Calculated properties

Calculations on the In(101) [I4/mmm]/SrGa2Te4(010) [Cccm] interface with r2SCAN+rVV10 with HSE06 band edges (remark: this method failed a lab check: a barrier's change between two metals on one substrate) yield an electron barrier of 0.01 eV and a hole barrier of 0.84 eV.
Calculations on the SiGe(110)–V3B2 interface with r2SCAN with HSE06 band edges (remark: this method failed its lab check) yield an electron barrier of 0.62 eV and a hole barrier of 0.41 eV.
Calculations on the Al(110)–single-layer WSe2 interface with r2SCAN+rVV10 with HSE06 band edges (remark: this method failed a lab check: a barrier's change between two contacts, against spectra) yield an electron barrier of 0.604 eV and a hole barrier of 1.146 eV.
Calculations on the Si(100)–HfGe2 interface with r2SCAN with HSE06 band edges yield an electron barrier of 0.40 eV and a hole barrier of 0.72 eV.
Calculations on the Zn(10-10)–single-layer MoTe2 interface with r2SCAN+rVV10 with HSE06 band edges (remark: this method failed a lab check: a barrier's change between two contacts, against spectra) yield an electron barrier of 0.618 eV and a hole barrier of 0.758 eV.
With r2SCAN+rVV10 with HSE06 band edges, we obtain for the NbP(001) [I4_1md]/GaP(100) [F-43m] interface (remark: this method failed a lab check: a barrier's change between two metals on one substrate) an electron barrier of 1.64 eV and a hole barrier of 0.57 eV.
Calculations on the CuAu3(100) [Pm-3m]/TbNiSb(100) [F-43m] interface with r2SCAN+rVV10 with HSE06 band edges (remark: this method failed a lab check: a barrier's change between two metals on one substrate; 4f levels left out) yield an electron barrier of 0.27 eV and a hole barrier of 0.18 eV.
With r2SCAN with HSE06 band edges, we obtain for the 6H-SiC(000-1)–ErGa3 interface (remark: this method failed its lab check; 4f levels left out) an electron barrier of 1.86 eV and a hole barrier of 1.05 eV.
With r2SCAN+rVV10 with HSE06 band edges, we obtain for the Ag2F(10-10) [P-3m1]/ZrO2(001) [P4_2/nmc] interface (remark: this method failed a lab check: a barrier's change between two metals on one substrate) an electron barrier of 2.79 eV and a hole barrier of 2.90 eV.
Calculations on niobium impurity on the Ti site at the C49 TiSi2(010)/Si0.5Ge0.5(001) interface (sheet concentration of 1.62×10¹⁴ atoms/cm²) with HSE06 (remark: an idealized interface; the same calculation in r2SCAN failed its lab check) yield an electron barrier of 0.57 eV and a hole barrier of 0.36 eV.
Calculations on Sb substituting for Si at the Y3Si5(0001)/Si(111) interface (sheet concentration of 1.3×10¹⁴ atoms/cm²) with r²SCAN (remark: the Fermi level reaches a band edge; a lone dopant may differ; an idealized interface; this method failed its lab check) yield an electron barrier of 0.03 eV and a hole barrier of 0.75 eV.
Calculations on the AlP(001)–HfNi2Si2 interface with r2SCAN with HSE06 band edges (remark: this method failed its lab check) yield an electron barrier of 0.65 eV and a hole barrier of 1.61 eV.